DFT results

compound  symmetry  theory  remark  ΔEf [eV atom⁻¹]
hexagonal Sc2AsTe  P6_3/mmc  DFT (PBEsol)  -  -1.41
trigonal ordered InAs0.5Sb0.5  P3m1  DFT (PBEsol)  -  -0.10
tetragonal Ag2PS4  I-42m  DFT-LDA  doubtful: it includes the strain energy of another functional's geometry  -0.18
monoclinic In2Ge2ScGaSe6  C2  DFT (PBEsol)  -  -0.58